Simulation summary

Formula, Space group, Method, Computed band gap [eV]
RbKCeCl6, P-31c, HSE06, 3.26